Computed values

RuIrGa2 in P4/mmm; AM05; V/N: 13.5 Å^3/atom
Ni8Sn in I4/mmm, biaxially strained by +3% in the (001) plane; LDA; net magnetic moment μ: 0.17 Bohr magnetons per atom
Mg3ZnGe2O8 in R-3m; WC; ΔHf: -2.28 eV/atom
SiGe in P-6m2, biaxially strained by -0.5% in the (0001) plane; OFR2; V/N: 20.9 Å^3/atom
NiAs-type BaO in P6_3/mmc, uniaxially strained by -2.4% along [1-100]; WC; V/N: 20.0 Å^3/atom
ZrCuSn in P6_3mc; MS2; calculated bandgap: 0.00 eV
BaYAgSTeSe in Cmc21; optB86b-vdW (remark: doubtful: it includes the strain energy of another functional's geometry); mixing energy relative to BaYAgSSe2 and BaYAgSTe2 in the Cmcm structure: 6.608 meV atom⁻¹
Sr2SeF2 in I4/mmm; LDA; V/N: 19.5 Å^3/atom
TiRuAl5 in P4/mmm; r²SCAN; N(E) within ~0.2 eV of EF: 0.389 states/eV per atom
Al4NP2Bi in Pmm2; HSE (remark: without LO-TO splitting); top zone-centre optical mode: 480 cm⁻¹
Mg2HgZnTe2S2 in Fmm2; GGA-PBEsol (remark: doubtful); mean high-frequency relative permittivity: 7.267; orientationally averaged refractive index in the long-wavelength limit: 2.696
NaScAg2Cl6 in R3, biaxially strained by +1.5% in the (0001) plane; PET-OMAD-S (machine-learned potential); V/N: 23.5 Å^3/atom
Zn2SnGeN4 in I-4; HSE; calculated bandgap: 2.07 eV
LuNi in Pm-3m; HSE; calculated bandgap: 0.00 eV
Ba2ZnO2I2 in C2/m; r²SCAN (remark: doubtful: two programs disagree under PBEsol); crystallographic density Dx: 5.299 g/cm3; nearest-neighbor distance averaged over all atoms: 2.511 Å; unit cell dimension c: 8.718 Å
In4NAs2Bi in P3m1; HSE; ΔHf: 0.08 eV/atom
Zr2AgAl in Pmm2; LDA; V/N: 18.5 Å^3/atom
CaFe3ZnAl in P2/m; optB88-vdW; N(E) within ~0.2 eV of EF: 0.936 states/eV per atom; degree of spin polarisation around EF: -48.70 %; largest atomic spin magnetic moment: 2.100 Bohr magnetons
W2Ru3Al3 in Amm2; HSE; N(E) within ~0.2 eV of EF: 0.213 states/eV per atom
CaCl2 in P42/mnm; WC; ΔHf: -2.46 eV/atom; vs expt.: CaCl2 (Pnnm): formation enthalpy = -795.8 kJ/mol
Ca2Pd2Sn in Immm; r2SCAN-L; V/N: 23.0 Å^3/atom
NdHI2 in P63/mmc, +0.75% shear strain between [11-20] and [0001]; MS-PBEl (remark: doubtful: the cells may be in different spin or electronic states, so their differences needn't come from the stated change); calculated bandgap: 1.51 eV
InRhF6 in R-3; GGA-PBEsol; stiffness matrix element C33: 85.49 GPa; stiffness matrix element C44: 47.14 GPa; isotropic Poisson ratio (VRH): 0.205; longitudinal sound velocity vl (polycrystalline): 3.683 km s⁻¹; polycrystalline shear wave velocity: 2.243 km s⁻¹; Debye temperature from elastic constants: 312.4 K
Pt3Si in I4/mcm; PET-OMAD-S (machine-learned potential); ΔHf: -0.52 eV/atom; vs expt.: Pt3Si (phase not stated): formation enthalpy = -211 kJ/mol (298 K)